According to LDA, a two-dimensional structure of Sb2STe2 [P2/m, #10] (number of layers: 2) has a calculated band gap of 0.28 eV.
At the HSE06 level, the (010) surface of MoIr5 [C2/m] (7.7 Å film) shows a calculated band gap of 0.00 eV.
At the r2SCAN+SOC level, the (100) surface of BaRuZnP [P4/nmm, #129] (d_slab = 5.9 Å) shows a calculated band gap of 0.00 eV.
At the LDA level, the (110) surface of LiTaCoAl [F-43m, #216] (d_slab = 8.3 Å) shows a calculated band gap of 0.00 eV.
According to PBEsol, the (100) surface of HfNbAu [P4/nmm] (5.1 Å film) has a calculated band gap of 0.00 eV.
At the HISS level, the (10-10) surface of Hf6PtSe2 [P-62m, #189] (d_slab = 19.2 Å) shows a calculated band gap of 0.00 eV.
According to PBEsol, the (001) surface of TaIrSi [Pnma] (14.5 Å film) has a calculated band gap of 0.00 eV.
At the HISS level, In4Bi2SeS [F222, #22] shows a calculated band gap of 0.00 eV.